crystal & symmetry & system & theory & remark & result \\
\hline
Sr$_4$SnS$_5$ & I4 & p-type transport & HSE06 + SOC & - & Seebeck coefficient at 900 K (doping 1e+18 per cm³) 689 μV/K; Seebeck coefficient at 900 K (doping 1e+19 per cm³) 490 μV/K; Seebeck coefficient at 900 K (doping 1e+20 per cm³) 290 μV/K; Seebeck coefficient at 900 K (doping 1e+21 per cm³) 76 μV/K \\
LaInTeO6 & P-31c & electrons & HSE06 + SOC & - & Seebeck coefficient at 900 K (doping 1e+18 per cm³) -541 μV/K; Seebeck coefficient at 900 K (doping 1e+19 per cm³) -344 μV/K; Seebeck coefficient at 900 K (doping 1e+20 per cm³) -163 μV/K \\
SnTaF7 & P21/m & holes & r2SCAN + SOC & - & Seebeck coefficient at 900 K (doping 1e+18 per cm³) 825 μV/K; Seebeck coefficient at 900 K (doping 1e+19 per cm³) 626 μV/K; Seebeck coefficient at 900 K (doping 1e+20 per cm³) 428 μV/K; Seebeck coefficient at 900 K (doping 1e+21 per cm³) 227 μV/K \\
Y$_2$ScN$_3$ & P-3m1 & p-type transport & HSE06 + SOC & - & Seebeck coefficient at 900 K (doping 1e+18 per cm³) 574 μV/K; Seebeck coefficient at 900 K (doping 1e+19 per cm³) 461 μV/K; Seebeck coefficient at 900 K (doping 1e+20 per cm³) 271 μV/K; Seebeck coefficient at 900 K (doping 1e+21 per cm³) 113 μV/K \\
ordered Mg$_{0.25}$Zn$_{0.75}$O & Pmn2$_1$ & electrons in the conduction band & r2SCAN + SOC & - & Seebeck coefficient at 900 K (doping 1e+18 per cm³) -468 μV/K; Seebeck coefficient at 900 K (doping 1e+19 per cm³) -274 μV/K; Seebeck coefficient at 900 K (doping 1e+20 per cm³) -109 μV/K \\
BaPdAs$_2$ & Cmcm & electrons in the conduction band & r2SCAN + SOC & The undoped crystal's own electrons and holes change the coefficient by 10 μV/K or more up to 10²¹ per cm³ at 300 K, up to 10²¹ at 600 K and up to 10²¹ at 900 K, and the second set's often at heavier doping and lower temperature too. Those values, of which some even have their sign reversed, hang on the overlap, and on giving electrons and holes the same relaxation time. r2SCAN can close a real gap. HSE06 gives these bands no gap & Seebeck coefficient at 900 K (doping 1e+18 per cm³) -5 μV/K; Seebeck coefficient at 900 K (doping 1e+19 per cm³) -5 μV/K; Seebeck coefficient at 900 K (doping 1e+20 per cm³) -5 μV/K; Seebeck coefficient at 900 K (doping 1e+21 per cm³) -10 μV/K \\
La$_2$OTe$_2$ & Ibam & p-type transport & HSE06 + SOC & - & Seebeck coefficient at 900 K (doping 1e+18 per cm³) 159 μV/K; Seebeck coefficient at 900 K (doping 1e+19 per cm³) 341 μV/K; Seebeck coefficient at 900 K (doping 1e+20 per cm³) 179 μV/K; Seebeck coefficient at 900 K (doping 1e+21 per cm³) 74 μV/K \\
Ca$_5$Al$_2$Sb$_6$ & Pbam & electrons in the conduction band & HSE06 + SOC & - & Seebeck coefficient at 900 K (doping 1e+18 per cm³) -33 μV/K; Seebeck coefficient at 900 K (doping 1e+19 per cm³) -273 μV/K; Seebeck coefficient at 900 K (doping 1e+20 per cm³) -200 μV/K; Seebeck coefficient at 900 K (doping 1e+21 per cm³) -50 μV/K \\